Computed values

Q: What does rMS-RPBEl give for cubic ordered FeSi0.75Ge0.25 (space group Im-3m)?
A: The computed band gap Eg is 0.00 eV.

Q: What does vdW-DF2 give for Cd substituting for Mg (next to 4 Mg and 4 Zr) in Mg2ZrRh (space group F-43m) (1 in 16) (remark: doubtful: it includes the strain energy of another functional's geometry)?
A: The energy of substitution is -0.12 eV.

Task: estimate the HISS result for a neutral cobalt-on-silicon antisite defect (next to 4 Co, 2 Ge, 4 Ru and 4 Si) in orthorhombic Co3Ge2Ru3Si4 (space group Amm2) (supercell size: 36 atoms).
Answer: density of states within about 0.4 eV of the Fermi energy 0.213 states/eV per atom, degree of spin polarisation around EF 36.36 %, total magnetic moment per cell 12.29 μB and largest on-site spin moment 2.241 μB

Task: estimate the DFT (r2SCAN) result for the neutral titanium vacancy (next to 8 Mo and 6 Ti) in tetragonal CuMo2Ti3 (space group P4/mmm) (supercell size: 24 atoms).
Answer: density of states within about 0.4 eV of the Fermi energy 1.114 states/eV per atom

Q: What does GAM give for cubic Cu4MgZr (space group F-43m)?
A: The density of states within about 0.4 eV of the Fermi energy is 0.488 states/eV per atom.

Task: estimate the r²SCAN+SOC result for a (010)-oriented orthorhombic AlAu surface (space group Pnma) (thickness t = 3.5 Å).
Answer: surface energy per unit area 1.21 J m-2

Task: estimate the r²SCAN+SOC result for a (100)-oriented tetragonal AgAu2In surface (space group I-4m2) (thickness t = 4.1 Å) (remark: doubtful).
Answer: density of states within about 0.2 eV of the Fermi energy 0.236 states/eV per atom

Task: estimate the r²SCAN+rVV10 result for the neutral copper vacancy in trigonal Al6Cu3Sr2 (space group P31m) (supercell size: 33 atoms).
Answer: density of states within about 0.4 eV of the Fermi energy 0.409 states/eV per atom

Task: estimate the DFT (r2SCAN) result for orthorhombic MgN4Sc2Sn (space group Pmm2).
Answer: lattice parameter a 3.640 Å, b lattice parameter 4.524 Å and c-axis lattice parameter 6.457 Å

Task: estimate the DFT (r2SCAN) result for a neutral La interstitial in La2AsSe (space group R-3m) (28-atom cell).
Answer: density of states within about 0.4 eV of the Fermi energy 0.501 states/eV per atom

Task: estimate the DFT-PBEsol result for triclinic ordered ZnSe0.25Te0.5S0.25 (space group P1).
Answer: cell volume per atom 24.2 Å³/atom

Q: What does DFT (r2SCAN) give for palladium replacing gallium in wurtzite GaP (space group P63mc) (1 of 18 replaced)?
A: The lattice parameter a is 3.839 Å, the c-axis lattice parameter is 6.337 Å, the average bond length at the dopant site (4 nearest neighbors) is 2.347 Å and the relative variation of the volume per atom is -0.165 %.

Q: What does HSE06+D3(BJ) give for lutetium replacing hafnium (site 3 of 4) in monoclinic ordered HfS0.25Se0.75Te (space group Pm) (1 of 8 replaced)?
A: The computed highest occupied to lowest unoccupied eigenvalue gap is 0.000 eV.

Q: What does DFT (LDA) give for cadmium replacing silver (site 3 of 3) in monoclinic Ag6Al6Ca (space group C2/m) (1 of 12 replaced) (remark: doubtful: it includes the strain energy of another functional's geometry)?
A: The energy of substitution is 0.59 eV.

Q: What does MS1 give for a (010)-oriented slab of AuInTe3Zr (approximately 8 Å thick, indexed in the ordered unit cell, with Ag on the outermost In sites)?
A: The computed band gap Eg is 0.00 eV.

Q: What does DFT-PBEsol give for a (100)-oriented tetragonal CoSi2WZr surface (space group I-4m2) (thickness t = 5.6 Å)?
A: The avg. NN distance rNN is 2.436 Å, the slab thickness d between the centres of the outermost atoms is 4.292 Å and the smallest interatomic separation is 2.261 Å.

Q: What does hybrid DFT (HSE06) give for N substituting for B (site 2 of 2) in β-MoB2 (space group R-3m) (1 in 16) (remark: doubtful: it includes the strain energy of another functional's geometry)?
A: The energy of substitution is 4.74 eV.

Q: What does DFT (LDA) give for titanium replacing gallium in beta-GaSe (space group P63/mmc) (1 of 16 replaced)?
A: The total magnetic moment per cell is 1 μB and the largest on-site spin moment is 0.620 μB.

Task: estimate the r²SCAN+SOC result for magnesium replacing calcium in cubic Au4Ca3Y (space group Im-3m) (1 of 12 replaced).
Answer: energy of substitution 0.64 eV

Q: What does MS0 give for monoclinic ordered AgGaSe0.5Te1.5 (space group C2)?
A: The formation enthalpy is -0.32 eV atom⁻¹.

Q: What does BEEF-vdW give for a (11-20)-oriented hexagonal LuO2Rb surface (space group P63/mmc) (thickness t = 8.5 Å)?
A: The ionisation energy is 3.08 eV.

Q: What does DFT-PBEsol give for a (11-20)-oriented rhombohedral Ga2PdSc4Zn surface (space group R-3m) (thickness t = 7.0 Å)?
A: The density of states within about 0.2 eV of the Fermi energy is 0.861 states/eV per atom.

Task: estimate the rev-vdW-DF2 result for a freestanding sheet of monoclinic ordered SnSSe0.5Te0.5 (space group Pm) (1-layer) (remark: doubtful).
Answer: E_vac − EF 5.74 eV

Task: estimate the hybrid DFT (HSE06) result for neutral interstitial tin in tetragonal MgSnTe4Tl2 (space group I-42m) (32-atom host supercell, chemical potentials taken from the elemental phases) (remark: doubtful).
Answer: formation enthalpy 2.09 eV

Q: What does DFT (r2SCAN) give for monoclinic C4TaTiWZr (space group Cm)?
A: The average distance from Ti to its 6 nearest neighbors is 2.208 Å and the average distance from Ta to its 6 nearest neighbors is 2.216 Å.

Q: What does r²SCAN-L give for monoclinic ordered Ti0.25Hf0.75Se2 (space group P2/m) (remark: doubtful: it includes the strain energy of another functional's geometry)?
A: The formation enthalpy is -1.41 eV atom⁻¹.

Task: estimate the DFT (r2SCAN) result for nitrogen replacing oxygen in tetragonal Cs3O4Pt (space group I4/mmm) (1 of 16 replaced).
Answer: lattice parameter a 6.829 Å, c-axis lattice parameter 7.796 Å, avg. dopant–NN distance 1.725 Å and relative variation of the volume per atom 0.465 %

Q: What does DFT-PBEsol give for monoclinic CdHg4S2Se4Zn (space group Cm)?
A: The volumetric mass density is 7.121 g/cm^3, the avg. NN distance rNN is 2.494 Å, the lattice parameter a is 7.289 Å, the b lattice parameter is 12.64 Å, the c-axis lattice parameter is 6.883 Å and the β angle of the conventional unit cell is 90.11 degrees.

Task: estimate the DFT (r2SCAN) result for a (11-20)-oriented trigonal BiKS2 surface (space group P-3m1) (thickness t = 8.1 Å).
Answer: surface energy per unit area 0.35 J m-2

Task: estimate the DFT-PBEsol result for a (110)-oriented orthorhombic HNSr surface (space group Pnma) (thickness t = 10.4 Å).
Answer: electron affinity (EA) 1.54 eV

Task: estimate the DFT-PBEsol result for a (010)-oriented monoclinic CuIn3 surface (space group P21/m) (thickness t = 15.8 Å).
Answer: computed band gap Eg 0.00 eV

Task: estimate the hybrid DFT (HSE06) result for the neutral nitrogen vacancy (site 6 of 6) in orthorhombic N6NbTi3Zr2 (space group Pmm2) (supercell size: 48 atoms).
Answer: density of states within about 0.4 eV of the Fermi energy 0.336 states/eV per atom